Within rev-vdW-DF2, an ordered monolayer of the phosphonic acid C10H6F17O3P (R-PO(OH)2 → RPO3H* + H*, R = 1H,1H,2H,2H-perfluorodecyl, H* on a surface anion) on bare tetragonal SrTiO3(001), SrO-ended (coverage 1.65 molecules nm⁻², 1 per surface cell) (remark: this kind of calculation missed its lab check; such tilts were far too large; protons moved, so the layer isn't quite the equation's product) is found to have a chain tilt θ$_{t}$ away from the perpendicular to the surface of 74 deg.